{"formula": "Mn4PAs3", "sg": "Pm", "case": "+1.2% uniaxial strain along [001]", "xc": "PBEsol+DMFT", "calculated E_g [eV]": 0.00}
{"formula": "Cs3NbO2S2", "sg": "Imm2", "case": "on the lattice of Cs3VO2S2", "xc": "DFT (PBEsol)", "m_h* (harmonic average over directions) [m_e]": 3.996}
{"formula": "WCo7 intermetallic", "sg": "Fm-3m", "xc": "DFT (r2SCAN)", "D(E) averaged from about 0.2 eV below to about 0.2 eV above E_F [states/eV per atom]": 0.894, "spin polarisation of the electronic states near the Fermi level [%]": -56.64, "maximum spin magnetic moment on a single atom [μB]": 2.097}
{"formula": "lead hafnium sulfide PbHfS3", "sg": "Pm-3m", "xc": "MS2", "E_f [eV/atom]": -0.97}